Calculated properties

| formula | symmetry | functional | μe in the photovoltaic cell [cm²/Vs] | hole mobility in the cell [cm²/Vs] |
|---|---|---|---|---|
| CuPN2 | I-42d | AMSET (on r2SCAN's bands) | 671.5 | 24.1 |
| rhombohedral ZnAlSbTe | R3m | AMSET (on r2SCAN's bands) | 873.2 | 196.0 |
| chalcopyrite CdSnP₂ | I4̄2d | AMSET (on r2SCAN's bands) | 3322.7 | 230.7 |